r²SCAN gives hexagonal strontium platinum boride (SrPt6B2) in P6/mmm a theoretical VBM–CBM gap of 0.00 eV.

HSE gives tetragonal intermetallic ZrAuCu in I4mm a theoretical VBM–CBM gap of 0.00 eV.

HSE predicts that Ga2GeSe in I-42d (at 6 GPa) has a theoretical VBM–CBM gap of 1.67 eV.

WC predicts that Pd5Au2Cu in I4/mmm has a theoretical VBM–CBM gap of 0.00 eV.

rVV10 predicts that trigonal AlPGeS in P3m1 has a theoretical VBM–CBM gap of 0.87 eV.

mBEEF gives tetragonal intermetallic Ru3Co2Al5 in P4/mmm a theoretical VBM–CBM gap of 0.00 eV.

HSE06+D3 predicts that CaAgTeCl in R-3m has a theoretical VBM–CBM gap of 2.63 eV.

HSE06+D3(BJ) gives orthorhombic potassium zinc chloride (KZnCl3) in Cmc2_1 a theoretical VBM–CBM gap of 5.43 eV.

HSE gives tetragonal intermetallic Nb8Ag in I4/mmm (biaxial ε∥ = +1%, (001) plane) a theoretical VBM–CBM gap of 0.00 eV.

HISS predicts that cubic magnesium scandium nitride (Mg2Sc6N) in Fm-3m has a theoretical VBM–CBM gap of 0.00 eV.

HISS+SOC predicts that trigonal intermetallic WRuAl in P3_112 (using the WCuAl cell parameters) has a theoretical VBM–CBM gap of 0.00 eV.

r2SCAN+rVV10 gives rhombohedral intermetallic Hf3Nb3Au2 in R32 a theoretical VBM–CBM gap of 0.00 eV.

HSE predicts that HfTiPdCu in P4mm has a theoretical VBM–CBM gap of 0.00 eV.

HSE predicts that InAl2PAs2 in I-4m2 (-3% uniaxial strain along [110], other dimensions held) has a theoretical VBM–CBM gap of 1.81 eV.

HISS predicts that tetragonal cesium gold chloride (Cs5AuCl4) in I4/mmm (using the Cs5AuBr4 cell parameters) has a theoretical VBM–CBM gap of 3.29 eV.

HISS gives tetragonal Ge2C in I-4m2 (remark: doubtful) a theoretical VBM–CBM gap of 0.82 eV.